Computed values

Crystal & Case & Method & Remark & Result \\
\hline
gas-phase reaction AlF(OH)2⁻ → AlF(OH)⁻ + OH & - & ωB97M-V//ωB97X-D3(BJ) & not checked against measurements & dissociation energy at 0 K 3.96 eV \\
interstitial Mg in amorphous Al2O3 & +2 charge state, Fermi level at the middle of the gap, averaged over supercells using the most stable site in each & r2SCAN+rVV10 on r2SCAN geometries & not checked against measurements; a learned potential made the glass & solution energy (against bulk Mg) -2.22 eV; solution energy (against a free Mg atom) -4.03 eV \\